{"compound": "ilmenite-type MnNaCl3", "system": "(11-20)-plane biaxial strain: +3%, cell clamped out of plane", "method": "DFT-LDA", "net magnetization [μB per atom]": 1.00}
{"compound": "BaB2ZrO6", "space_group": "R-3", "method": "HSE06+BSE", "lowest direct exciton binding energy [eV]": 1.029, "energy of the first bright exciton [eV]": 5.424, "n at 589 nm including e–h interaction": 1.921}
{"compound": "CdMn3N", "space_group": "Pm-3m", "method": "HSE", "remark": "not the ground state", "second-order elastic constant C44 [GPa]": 73.22, "max. atomic spin moment m_s [μ_B]": 3.919, "Poisson's ratio ν_H in the Hill approximation": 0.238, "aggregate compressional wave velocity V_P [km/s]": 5.212, "polycrystalline transverse sound velocity [km/s]": 3.055, "elastic Debye temperature θ_D [K]": 411.5}
{"compound": "CrWO4", "space_group": "Immm", "method": "GGA-PBEsol", "max. atomic spin moment m_s [μ_B]": 2.293}